{"formula": "α-diplatinum silicide (101) surface", "case": "9.8-Å-thick slab", "xc": "r²SCAN", "electronic density of states near the Fermi level (within about 0.2 eV) [states/eV per atom]": 0.271}
{"formula": "ZnCdGeSiO₆", "sg": "No. 7", "xc": "HSE06", "computed Eg [eV]": 4.07}
{"formula": "ZrPtS₂Se₂", "sg": "No. 6", "case": "two-dimensional structure, 4L", "xc": "r2SCAN+D3(BJ)", "mean nearest-neighbour (NN) spacing [Å]": 2.477, "vertical height h between the lowest and highest atoms [Å]": 20.80, "average layer spacing d_avg [Å]": 5.890}
{"formula": "cadmium oxide", "case": "film with its surfaces parallel to the (110) planes, thickness: approx. 14 Å", "xc": "PBE", "conduction band minimum below the vacuum level [eV]": 5.34}
{"formula": "Fe₂GaN (100) surface", "sg": "No. 4", "case": "8.1-Å-thick slab", "xc": "PBEsol", "electronic density of states near the Fermi level (within about 0.2 eV) [states/eV per atom]": 0.688, "electron spin polarization in an energy window around EF [%]": -32.24, "largest local spin magnetic moment μ_spin [μB]": 2.200}
{"formula": "Mg6CrZnO8", "sg": "P4/mmm", "case": "P substituting for O (next to 4 Mg and 2 Zn), 1 in 16", "xc": "PBEsol", "remark": "doubtful", "energy of substitution [eV]": 5.88}
{"formula": "InGa₃O₆", "sg": "No. 8", "case": "neutral oxygen vacancy defect (site 4 of 6), 30-atom supercell", "xc": "PBE", "mean radial shift ⟨Δr⟩ of the defect's first neighbours (negative if inward) [Å]": 0.060, "largest displacement of a host atom [Å]": 0.248}
{"formula": "CuZnSe₂ (112̄0) surface", "sg": "No. 160", "case": "5.8-Å-thick slab", "xc": "PBEsol", "WF [eV]": 5.66}
{"formula": "Hf₃AlN (110) surface", "sg": "No. 63", "case": "9.5-Å-thick slab", "xc": "MACE-MPA-0 (machine-learned potential)", "specific surface energy [J/m2]": 2.03}
{"formula": "In₇N₂P₅", "sg": "No. 8", "case": "germanium substitutional on phosphorus (site 2 of 5), dopant: Ge, 10%", "xc": "PBE", "a-axis length [Å]": 13.33, "unit-cell edge length b [Å]": 4.009, "c [Å]": 12.18, "average distance from the dopant site to its 4 nearest neighbors [Å]": 2.626, "per-atom volume change ΔV/V0 [%]": 0.930}
{"formula": "InGaSe₂", "sg": "No. 160", "case": "neutral indium vacancy defect, 28-atom supercell, referenced to the pure elements", "xc": "PET-OMat-S+D3(BJ) (machine-learned potential)", "ΔEf [eV]": 2.82}
{"formula": "HfTiC₂", "sg": "No. 59", "case": "molybdenum substitutional on titanium, substituted fraction x = 1/8", "xc": "PET-OMat-S (machine-learned potential)", "energy of substitution [eV]": 1.19}
{"formula": "Ta₃B₂", "case": "film with its surfaces parallel to the (100) planes, thickness: approx. 9 Å", "xc": "LDA", "computed Eg [eV]": 0.00}
{"formula": "Fe₄Sb₃AsS₄", "sg": "No. 1", "xc": "PET-OMat-S (machine-learned potential)", "average volume per atom [Å³/atom]": 16.1}
{"formula": "PdSe", "sg": "P63/mmc", "xc": "PBEsol", "formation energy from the elements [eV per atom]": -0.29}
{"formula": "TiNbSi4", "sg": "Amm2", "case": "neutral Ti vacancy, 30-atom cell", "xc": "PBEsol", "electronic density of states near the Fermi level (within about 0.4 eV) [states/eV per atom]": 0.315}
{"formula": "Si₃GeSn₂ (010) surface", "sg": "No. 8", "case": "4.1-Å-thick slab passivated with hydrogen", "xc": "r²SCAN", "ionization energy [eV]": 5.13}
{"formula": "TiRuO4", "sg": "Cmmm", "case": "(010) surface, 6.6 Å film", "xc": "PET-OMat-S (machine-learned potential)", "specific surface energy [J/m2]": 0.45}
{"formula": "Al₈AsP₃Sb₄", "sg": "No. 119", "xc": "PBEsol", "computed Eg [eV]": 0.54}
{"formula": "Mo₃S₅Se", "sg": "No. 8", "case": "two-dimensional structure, 2L", "xc": "PBE+D3(BJ)", "remark": "doubtful", "ionization energy [eV]": 5.51}
{"formula": "AlB2-type ZrB2", "sg": "P6/mmm", "case": "O substituting for B, 1 in 16", "xc": "PBE", "energy of substitution [eV]": 1.54}
{"formula": "Mn2Fe3", "sg": "Immm", "case": "(001) surface, 12.5 Å film", "xc": "MEAM (force field)", "specific surface energy [J/m2]": 2.11}
{"formula": "Ge₃Si₃N₈", "sg": "No. 174", "case": "neutral antisite germanium on the silicon sublattice, 28-atom supercell, referenced to the pure elements", "xc": "r2SCAN+D3(BJ)", "remark": "doubtful: it includes the strain energy of another functional's geometry", "ΔEf [eV]": 2.55}
{"formula": "cobalt ferrite", "sg": "No. 227", "xc": "PBEsol", "average volume per atom [Å³/atom]": 9.2}
{"formula": "Ge₂SiCN₄O₂", "sg": "No. 1", "xc": "PBEsol", "average volume per atom [Å³/atom]": 11.1}
{"formula": "Mg2BeB2O6", "sg": "Pnn2", "xc": "PBEsol", "computed Eg [eV]": 5.71}
{"formula": "K2NaInP2", "sg": "C2/c", "case": "Mg substituting for In, 1 in 4", "xc": "SevenNet-0 (machine-learned potential)", "energy of substitution [eV]": -0.57}
{"formula": "BaCu2As2", "sg": "I4/mmm", "case": "(101) surface, 7.9 Å film", "xc": "r²SCAN", "WF [eV]": 4.39}
{"formula": "Ni2Cu3", "sg": "C2/m", "case": "(001) surface, 12.0 Å film", "xc": "r2SCAN+rVV10", "remark": "doubtful", "electronic density of states near the Fermi level (within about 0.2 eV) [states/eV per atom]": 0.846}
{"formula": "B₂CSe", "sg": "No. 160", "xc": "PBE", "remark": "doubtful", "conduction-band effective mass [mₑ]": 0.50}
{"formula": "Ta₃Nb", "sg": "No. 225", "case": "titanium substitutional on tantalum (next to 4 Nb and 4 Ta), substituted fraction x = 1/24", "xc": "PET-OMat-S (machine-learned potential)", "energy of substitution [eV]": 0.14}
{"formula": "In4Te2SeS", "sg": "Pm", "case": "sheet, 1 layer", "xc": "PBE0+D4", "ionization energy [eV]": 6.56}